Computed values

| Compound | Space group | System | experimental value | Method | CBM depth below vacuum [eV] |
|---|---|---|---|---|---|
| Al3P2As | Imm2 | (010) surface, 5.9 Å film | - | HSE06@PBE | 4.91 |
| BiSb3Se6 | - | atomically thin sheet | - | DFT-r2SCAN | 4.89 |
| monoclinic W2MoS6 | Cm, No. 8 | atomically thin sheet, layer number N = 1 | - | PBE+D3(BJ) | 3.89 |
| β-copper iodide | P63mc, No. 186 | (10-10)-oriented surface, 14.5 Å thin film | CuI (F-43m): electron affinity 3 eV | DFT-PBEsol | 3.21 |